Relaxed structures from a DFT study of these cases:
- interstitial Br in Ti2N (P42/mnm)
- a neutral N vacancy in Ti2N (P42/mnm)
- Br trapped at a vacancy of N in Ti2N (P42/mnm)
- a neutral Ti vacancy in Ti2N (P42/mnm)
- Br trapped at a vacancy of Ti in Ti2N (P42/mnm)
- Br migration by the interstitial mechanism in Ti2N (P42/mnm)

They can include metastable forms, forms that only their symmetry keeps from distorting, and reference structures, such as a clean host or a free molecule. Many lattices were held, and may come from another functional. Learned potentials proposed many of the starting structures, and made any amorphous part.

A supercell (1 Br, 32 N and 64 Ti atoms), relaxed in r2SCAN:
97
Lattice="0 9.8862 6.0565 9.8862 0 -6.0565 0 9.8862 -6.0565" pbc="T T T"
Ti 8.885 10.908 -10.592
Ti 8.429 8.424 -9.082
N 9.879 9.885 -9.087
Ti 8.889 5.955 -7.571
N 7.434 7.431 -7.556
Ti 5.951 8.877 -7.577
Ti 3.938 10.896 -7.571
Ti 8.874 10.896 -7.577
N 7.392 12.342 -7.556
Ti 8.839 15.822 -7.552
Ti 8.343 3.498 -6.073
Ti 6.4 6.414 -6.057
Ti 3.482 8.408 -6.057
Ti 8.423 8.424 -6.051
N 4.957 9.865 -6.071
N 9.868 9.908 -6.072
Ti 1.476 11.317 -6.075
Ti 6.403 11.349 -6.051
Ti 8.425 13.359 -6.057
Ti 6.483 16.275 -6.073
Ti 8.432 18.311 -6.056
N 9.865 0.018 -6.041
N 9.86 4.934 -6.049
Ti 3.469 13.36 -6.035
N 4.965 14.839 -6.049
Ti 8.817 5.925 -4.555
Ti 6.007 13.848 -4.555
Ti 4.233 16.122 -4.609
N 7.37 2.455 -4.55
Ti 5.926 3.94 -4.545
Ti 3.931 5.946 -4.549
N 2.466 7.403 -4.547
N 7.41 7.421 -4.54
Ti 1 8.864 -4.539
Ti 5.951 8.872 -4.545
Ti 3.939 10.812 -4.546
Ti 8.874 10.902 -4.545
N 2.493 12.242 -4.539
N 7.416 12.352 -4.54
Ti 8.899 15.832 -4.544
N 7.455 17.317 -4.55
Br 2.47 14.831 -3.766
N 4.946 0.002 -3.031
Ti 6.397 1.463 -3.026
Ti 3.475 3.481 -3.022
Ti 8.34 3.473 -3.025
N 0.01 4.94 -3.024
N 4.929 4.947 -3.024
N 9.763 4.922 -3.032
Ti 1.465 6.406 -3.022
Ti 6.388 6.415 -3.032
Ti 3.474 8.398 -3.026
Ti 8.435 8.414 -3.035
N 4.958 9.844 -3.021
N 9.868 9.93 -3.021
Ti 1.489 11.295 -3.017
Ti 6.391 11.36 -3.035
Ti 3.77 13.06 -2.963
Ti 8.437 13.358 -3.032
N 5.062 14.851 -3.032
Ti 6.486 16.3 -3.025
N 2.478 2.482 -1.503
Ti 0.99 3.924 -1.499
Ti 5.937 3.932 -1.514
Ti 3.949 5.963 -1.5
N 2.461 7.405 -1.502
N 7.43 7.435 -1.53
Ti 1.001 8.877 -1.514
Ti 5.952 8.869 -1.515
Ti 3.914 10.813 -1.497
Ti 8.874 10.905 -1.515
N 2.48 12.334 -1.522
N 7.396 12.338 -1.53
Ti 1.002 13.834 -1.537
Ti 5.985 13.837 -1.496
Ti 3.936 15.826 -1.537
N 2.458 17.326 -1.523
Ti 1.471 6.413 0.023
Ti 3.464 8.457 -0.018
N 4.961 9.869 0.016
Ti 6.394 11.349 0.001
Ti 1.457 11.365 0
Ti 3.491 13.347 -0.014
N 0.009 14.822 -0.012
N 4.93 14.838 -0.012
Ti 1.448 16.312 -0.014
Ti 0.708 3.652 1.448
N 2.446 7.532 1.518
Ti 5.94 8.865 1.521
Ti 1.001 8.962 1.51
Ti 3.939 10.909 1.518
N 2.473 12.37 1.509
Ti 1.008 13.827 1.508
Ti 3.45 8.479 3.04
Ti 1.466 11.375 3.03
Ti 1.166 6.714 3.094
Ti 1.027 8.962 4.559

A supercell (1 Br, 32 N and 64 Ti atoms), relaxed in r2SCAN:
97
Lattice="0 9.8862 6.0565 9.8862 0 -6.0565 0 9.8862 -6.0565" pbc="T T T"
Ti 8.916 10.929 -10.599
Ti 8.345 8.497 -9.103
Ti 6.414 11.288 -9.086
Ti 8.974 6.078 -7.565
N 7.391 7.448 -7.584
Ti 5.872 8.846 -7.573
Ti 3.972 10.923 -7.57
Ti 8.916 10.955 -7.595
N 7.366 12.331 -7.525
Ti 8.843 15.996 -7.34
Ti 8.348 3.524 -6.074
Ti 6.423 6.394 -6.079
Ti 8.266 8.595 -6.08
N 4.936 9.891 -6.06
N 9.851 9.999 -6.056
Ti 1.523 11.279 -6.081
N 4.944 14.824 -6.058
Ti 3.441 8.461 -6.04
Ti 6.428 11.32 -6.038
Ti 8.357 13.414 -6.035
N 9.885 14.831 -5.998
Ti 6.426 16.279 -6.033
Ti 8.937 6.224 -4.803
N 7.369 2.437 -4.588
N 7.372 7.474 -4.553
Ti 5.877 3.88 -4.54
Ti 3.981 5.988 -4.541
N 2.475 7.419 -4.538
Ti 0.951 8.833 -4.536
Ti 5.872 8.85 -4.538
Ti 3.982 10.914 -4.542
Ti 8.921 10.968 -4.517
N 2.523 12.303 -4.542
N 7.404 12.372 -4.535
Ti 5.913 13.797 -4.534
Ti 4.019 15.885 -4.532
Ti 8.915 15.896 -4.515
N 7.397 17.317 -4.528
Ti 1.541 6.34 -3.053
Ti 8.208 3.367 -3.029
Ti 3.441 3.507 -3.031
N 0 4.95 -3.021
N 4.947 4.947 -3.036
Br 9.851 4.961 -3.048
Ti 6.463 6.363 -3.041
Ti 3.425 8.465 -3.023
Ti 8.346 8.509 -3.009
N 0.006 9.877 -3.019
N 4.936 9.888 -3.024
N 9.882 9.882 -3.038
Ti 1.516 11.282 -3.024
Ti 6.443 11.322 -3.027
Ti 3.439 13.405 -3.027
Ti 8.374 13.417 -3.024
N 4.951 14.829 -3.024
Ti 6.456 16.259 -3.023
Ti 1.687 16.372 -3.016
N 2.487 2.449 -1.533
Ti 0.98 3.865 -1.548
Ti 5.893 3.897 -1.523
Ti 4.003 5.983 -1.53
N 2.483 7.4 -1.525
N 7.363 7.458 -1.515
Ti 0.887 8.752 -1.464
Ti 5.892 8.852 -1.512
Ti 3.993 10.929 -1.513
Ti 8.925 10.946 -1.516
N 2.517 12.316 -1.514
N 7.41 12.365 -1.519
Ti 5.903 13.787 -1.52
Ti 3.996 15.886 -1.518
N 2.503 17.34 -1.473
Ti 1.038 13.671 -1.31
N 0.012 4.862 -0.056
N 0.005 7.453 -0.061
N 0.002 0 0
Ti 3.465 3.488 -0.022
Ti 1.609 6.291 -0.026
Ti 3.452 8.46 -0.018
Ti 8.364 8.489 0.022
N 4.94 9.888 0.002
Ti 1.527 11.289 0.019
Ti 6.439 11.307 -0.02
Ti 3.455 13.387 0.019
N 4.941 14.829 -0.002
Ti 1.516 16.26 0.02
Ti 1.037 3.743 1.313
N 2.51 7.438 1.471
Ti 0.89 8.775 1.458
Ti 5.898 8.845 1.508
Ti 3.984 10.935 1.508
N 2.483 12.342 1.526
Ti 0.974 13.766 1.53
Ti 3.443 8.493 3.02
N 4.93 9.888 3.022
Ti 1.51 11.291 3.022
Ti 0.957 8.848 4.536

A supercell (1 Br, 32 N and 64 Ti atoms), relaxed in r2SCAN:
97
Lattice="0 9.8862 6.0565 9.8862 0 -6.0565 0 9.8862 -6.0565" pbc="T T T"
Ti 8.849 10.826 -10.602
Ti 8.443 8.39 -9.085
Ti 8.546 13.198 -9.085
Ti 8.842 5.908 -7.584
N 7.426 7.425 -7.568
Ti 5.97 8.896 -7.579
Ti 3.904 10.844 -7.576
Ti 8.849 10.826 -7.567
N 7.417 12.331 -7.57
Ti 8.69 15.729 -7.581
Ti 8.463 3.424 -6.072
N 9.857 4.959 -6.081
Ti 6.357 6.46 -6.081
Ti 3.498 8.38 -6.05
N 4.952 9.864 -6.076
N 9.873 9.899 -6.064
Ti 6.368 11.385 -6.063
Ti 3.546 13.289 -6.072
N 4.954 14.812 -6.072
Ti 8.461 18.263 -6.063
N 9.872 0.013 -6.049
N 4.954 4.926 -6.041
Ti 8.461 8.377 -6.05
Ti 8.464 13.31 -6.041
N 9.858 14.845 -6.032
Ti 3.886 5.91 -4.561
N 2.449 7.402 -4.551
Ti 5.978 8.926 -4.552
Ti 3.903 10.783 -4.556
Ti 6.026 13.874 -4.56
Ti 3.975 15.862 -4.56
N 7.416 2.445 -4.543
Ti 6.085 4.045 -4.48
Ti 8.689 5.843 -4.532
N 7.396 7.44 -4.537
Ti 1.026 8.9 -4.538
Ti 8.849 10.875 -4.545
N 2.52 12.302 -4.543
N 7.405 12.344 -4.537
Ti 8.842 15.794 -4.529
N 7.427 17.311 -4.544
Ti 6.376 1.476 -3.028
Ti 3.534 3.438 -3.028
N 0.004 4.94 -3.028
N 4.873 4.979 -3.028
N 7.515 4.963 -3.028
Ti 1.427 6.438 -3.028
Ti 6.299 6.535 -3.028
Ti 3.489 8.37 -3.028
Ti 8.453 8.409 -3.028
N 4.948 9.845 -3.028
N 0.003 9.878 -3.028
N 9.868 9.948 -3.028
Ti 1.461 11.34 -3.028
Ti 6.367 11.382 -3.028
Ti 3.774 13.054 -3.027
Ti 8.457 13.331 -3.028
Br 2.264 14.849 -3.034
N 5.042 14.813 -3.028
Ti 6.402 16.324 -3.028
N 4.936 19.757 -3.028
Ti 6.085 4.045 -1.576
N 2.496 2.474 -1.519
Ti 1.048 3.969 -1.522
Ti 3.886 5.91 -1.495
N 2.449 7.401 -1.505
N 7.396 7.44 -1.519
Ti 1.026 8.9 -1.518
Ti 5.978 8.926 -1.504
Ti 3.902 10.783 -1.5
Ti 8.848 10.875 -1.512
N 2.52 12.302 -1.513
N 7.405 12.344 -1.52
Ti 6.026 13.874 -1.496
Ti 3.972 15.86 -1.497
N 2.429 17.338 -1.509
Ti 0.957 13.721 -1.376
Ti 1.442 1.493 -0.016
Ti 1.376 6.477 0.02
Ti 6.358 6.46 0.024
Ti 3.498 8.38 -0.006
N 4.952 9.864 0.02
Ti 1.442 11.38 0.016
Ti 6.368 11.385 0.007
Ti 3.546 13.29 0.016
Ti 1.376 16.364 -0.019
Ti 0.953 3.831 1.375
N 2.428 7.453 1.509
Ti 5.97 8.896 1.522
Ti 1.069 9.037 1.503
Ti 3.904 10.844 1.52
N 2.496 12.361 1.52
Ti 1.048 13.856 1.523
Ti 0.997 6.875 3.03
Ti 3.467 8.412 3.029
Ti 1.442 11.419 3.028
Ti 1.07 9.037 4.554

A supercell (1 Br, 31 N and 64 Ti atoms), relaxed in r2SCAN:
96
Lattice="0 9.8862 6.0565 9.8862 0 -6.0565 0 9.8862 -6.0565" pbc="T T T"
Ti 8.785 10.989 -10.375
Ti 8.41 8.41 -9.063
Ti 8.885 5.952 -7.562
N 7.414 7.413 -7.564
Ti 5.952 8.885 -7.562
Ti 3.953 10.899 -7.565
N 7.402 12.372 -7.556
Ti 8.872 15.819 -7.565
Ti 8.867 10.905 -7.548
Ti 8.423 3.484 -6.056
N 4.944 4.943 -6.056
N 9.884 4.946 -6.056
Ti 6.409 6.408 -6.056
Ti 3.484 8.422 -6.056
Ti 8.418 8.417 -6.056
N 4.946 9.883 -6.056
Ti 6.405 11.356 -6.056
Ti 8.418 13.367 -6.056
Ti 8.867 10.905 -4.565
N 7.402 12.371 -4.556
N 7.372 2.515 -4.543
Ti 5.94 3.947 -4.539
Ti 3.948 5.939 -4.539
Ti 8.885 5.951 -4.55
N 2.516 7.371 -4.543
N 7.414 7.413 -4.548
Ti 5.952 8.885 -4.55
Ti 3.953 10.9 -4.547
N 2.509 12.395 -4.497
Ti 5.947 13.827 -4.537
Ti 3.941 15.832 -4.537
Ti 8.873 15.819 -4.547
N 7.378 17.264 -4.497
Ti 1.102 8.785 -4.318
Ti 6.386 11.368 -3.05
Ti 8.405 13.387 -3.05
Ti 1.482 16.272 -3.05
Ti 3.502 18.291 -3.05
N 4.944 0 -3.028
Ti 6.386 1.482 -3.005
Ti 3.486 3.485 -3.046
Ti 8.405 3.501 -3.005
N 0.001 4.943 -3.028
N 4.944 4.943 -3.025
Ti 1.482 6.386 -3.005
Ti 6.402 6.402 -3.046
Ti 3.502 8.405 -3.005
Ti 8.411 8.409 -3.049
N 0.001 9.886 -2.965
N 4.944 9.886 -3.028
Ti 1.477 11.363 -3.007
Ti 3.486 13.371 -3.009
N 4.944 14.829 -3.031
Ti 6.402 16.288 -3.009
Ti 8.785 10.988 -1.737
N 2.509 2.509 -1.559
N 7.378 7.377 -1.559
Ti 5.947 3.941 -1.519
Ti 1.014 3.953 -1.508
Ti 3.941 5.946 -1.518
N 2.486 7.401 -1.499
Ti 1.02 8.867 -1.491
Ti 5.934 8.873 -1.508
Ti 3.935 10.888 -1.506
N 2.474 12.359 -1.508
N 7.371 12.402 -1.513
Ti 1.002 13.821 -1.506
Ti 5.94 13.833 -1.516
Ti 3.948 15.825 -1.516
N 2.516 17.257 -1.513
Br 0.001 0 0.001
Ti 1.621 1.622 0
Ti 3.505 3.504 0
N 4.944 4.943 0
Ti 1.47 6.405 0
Ti 6.382 6.382 0.001
Ti 8.266 8.264 0
Ti 3.482 8.417 0
N 0 9.886 0
N 4.941 9.889 0
Ti 1.469 11.355 0
Ti 6.403 11.35 0.001
Ti 3.479 13.364 0
N 0.003 14.827 0.001
Ti 1.464 16.289 0
Ti 1.014 3.953 1.509
N 2.486 7.401 1.5
Ti 1.02 8.867 1.492
Ti 5.934 8.873 1.509
Ti 3.935 10.888 1.507
N 2.474 12.359 1.509
Ti 1.003 13.821 1.507
N 0.001 4.943 3.029
N 0 9.886 2.966
Ti 1.476 11.363 3.008
Ti 1.104 8.786 4.319

A supercell (1 Br, 32 N and 63 Ti atoms), relaxed in r2SCAN:
96
Lattice="0 9.8862 6.0565 9.8862 0 -6.0565 0 9.8862 -6.0565" pbc="T T T"
Ti 8.776 10.761 -10.601
Ti 8.425 8.394 -9.074
Ti 8.424 13.353 -9.086
Ti 8.876 5.95 -7.582
N 7.408 7.415 -7.565
Ti 5.946 8.889 -7.571
Ti 3.928 10.901 -7.581
Ti 8.879 10.877 -7.587
N 7.415 12.343 -7.572
Ti 8.863 15.804 -7.571
Ti 8.32 3.571 -6.058
N 4.943 4.943 -6.057
Ti 6.409 6.412 -6.057
Ti 3.507 8.357 -6.057
Ti 8.427 8.426 -6.057
N 4.901 9.88 -6.057
Ti 6.391 11.349 -6.057
Ti 3.489 13.324 -6.057
Ti 8.432 13.339 -6.057
N 4.925 14.807 -6.057
N 9.88 14.812 -6.057
Ti 8.338 18.178 -6.057
N 9.766 19.475 -6.056
Ti 5.955 3.943 -4.55
Ti 3.942 5.943 -4.551
Ti 0.989 8.833 -4.569
N 7.417 2.463 -4.545
Ti 8.876 5.95 -4.533
N 2.478 7.395 -4.545
N 7.408 7.415 -4.549
Ti 5.946 8.888 -4.544
Ti 3.929 10.902 -4.533
Ti 8.878 10.877 -4.527
N 7.415 12.343 -4.542
Ti 5.969 13.824 -4.541
Ti 3.921 15.829 -4.544
Ti 8.863 15.804 -4.543
N 7.378 17.256 -4.517
N 2.602 12.423 -4.444
Ti 3.516 3.499 -3.107
N 0.026 9.898 -3.071
N 4.933 0.005 -3.026
Ti 6.398 1.468 -3.027
N 0.007 4.938 -3.029
N 4.952 4.954 -3.023
Ti 1.462 6.416 -3.034
Ti 6.394 6.41 -3.041
Ti 3.473 8.416 -3.042
Ti 8.426 8.393 -3.041
N 4.934 9.891 -3.032
Ti 1.496 11.378 -3.016
Ti 6.398 11.355 -3.031
Ti 3.516 13.385 -2.952
Ti 8.424 13.353 -3.029
N 0.007 14.823 -3.029
N 4.952 14.84 -3.035
Ti 6.394 16.296 -3.017
Ti 3.473 18.302 -3.016
N 2.605 2.539 -1.613
Ti 5.969 3.938 -1.517
Ti 1.1 4.018 -1.538
Ti 3.921 5.943 -1.514
N 2.471 7.428 -1.522
N 7.378 7.369 -1.541
Ti 1.006 8.892 -1.524
Ti 5.947 8.88 -1.521
Ti 8.773 10.757 -1.514
Ti 3.932 10.88 -1.506
N 7.417 12.349 -1.513
N 2.472 12.353 -1.5
Ti 1.007 13.821 -1.518
Ti 5.955 13.829 -1.508
Ti 3.942 15.829 -1.507
N 2.477 17.281 -1.512
Br 0.474 2.117 -0.004
N 0.001 5.002 0
Ti 1.462 6.435 -0.001
Ti 6.368 6.386 -0.001
Ti 3.48 8.415 0
N -0.001 9.886 0
N 4.941 9.875 -0.001
Ti 1.456 11.348 0
Ti 6.368 11.371 0
Ti 3.487 13.356 -0.001
Ti 1.473 16.262 -0.001
Ti 1.098 4.015 1.536
N 2.471 7.428 1.521
Ti 1.006 8.892 1.523
Ti 5.946 8.88 1.52
Ti 3.932 10.88 1.505
N 2.472 12.354 1.498
Ti 1.007 13.821 1.516
Ti 1.461 6.416 3.033
Ti 1.495 11.379 3.015
N 0.026 9.898 3.071
Ti 0.99 8.834 4.568

A supercell (1 Br, 32 N and 63 Ti atoms), relaxed in r2SCAN:
96
Lattice="0 9.8862 6.0565 9.8862 0 -6.0565 0 9.8862 -6.0565" pbc="T T T"
Ti 8.687 10.807 -10.482
Ti 8.496 8.367 -9.097
Ti 8.427 13.318 -9.073
Ti 8.86 5.915 -7.58
N 7.427 7.41 -7.575
Ti 5.983 8.903 -7.585
Ti 8.841 10.857 -7.57
N 7.388 12.349 -7.559
Ti 8.834 15.773 -7.578
Ti 3.747 10.78 -7.481
Ti 8.322 3.511 -6.058
N 9.879 4.939 -6.058
N 4.941 4.95 -6.058
Ti 6.404 6.427 -6.058
Ti 3.584 8.27 -6.058
Ti 8.458 8.391 -6.057
N 4.996 9.841 -6.058
N 2.37 9.851 -6.057
N 9.885 9.883 -6.058
Ti 6.345 11.386 -6.058
Ti 3.496 13.27 -6.058
Ti 8.437 13.329 -6.058
N 9.878 14.819 -6.058
Ti 8.492 18.256 -6.058
Ti 1.194 8.981 -4.598
Ti 3.747 10.779 -4.634
N 7.388 12.349 -4.556
Ti 5.987 13.869 -4.551
Ti 3.911 15.81 -4.552
N 7.354 2.481 -4.539
Ti 5.963 3.977 -4.543
Ti 3.916 5.905 -4.539
Ti 8.86 5.915 -4.535
N 2.483 7.386 -4.541
N 7.427 7.41 -4.54
Ti 5.983 8.903 -4.531
Ti 8.841 10.858 -4.545
Ti 8.834 15.773 -4.537
N 7.435 17.299 -4.548
N 2.549 12.435 -4.44
Ti 3.536 3.46 -3.085
N 0.035 9.894 -3.06
Ti 3.521 18.254 -3.054
N 4.915 0.007 -3.009
Ti 6.325 1.505 -3.011
N 4.951 4.96 -3.015
Ti 1.436 6.433 -3.033
Ti 6.391 6.442 -3.029
Ti 3.521 8.368 -3.005
Ti 8.496 8.367 -3.018
N 4.915 9.893 -3.05
Ti 1.449 11.406 -2.992
Ti 6.325 11.391 -3.048
Ti 3.536 13.346 -2.974
Ti 8.427 13.318 -3.042
N 0.006 14.802 -3.031
N 4.95 14.846 -3.043
Ti 6.391 16.328 -3.03
N 2.549 2.55 -1.619
Ti 8.685 10.806 -1.634
Ti 1.061 3.983 -1.528
Ti 5.988 3.983 -1.508
Ti 3.911 5.924 -1.507
N 2.462 7.409 -1.513
N 7.435 7.412 -1.51
Ti 1.035 8.921 -1.517
Ti 5.98 8.902 -1.518
Ti 3.896 10.837 -1.508
N 2.48 12.358 -1.501
N 7.354 12.367 -1.52
Ti 1.023 13.848 -1.507
Ti 5.963 13.863 -1.516
Ti 3.916 15.791 -1.519
N 2.482 17.273 -1.518
Br 0.382 1.858 -0.002
N 4.931 4.932 -0.001
Ti 1.441 6.427 -0.001
Ti 6.384 6.435 -0.001
Ti 3.503 8.389 -0.001
N 4.941 9.867 -0.001
Ti 1.435 11.369 -0.001
Ti 6.324 11.383 -0.001
Ti 3.507 13.331 -0.001
Ti 1.421 16.317 -0.001
Ti 1.061 3.983 1.525
N 2.462 7.409 1.511
Ti 1.035 8.921 1.515
Ti 5.979 8.902 1.516
Ti 3.896 10.837 1.506
N 2.48 12.358 1.499
Ti 1.023 13.848 1.505
Ti 1.436 6.433 3.031
Ti 1.449 11.406 2.99
N 0.005 14.802 3.029
N 0.035 9.894 3.058
Ti 1.194 8.981 4.596
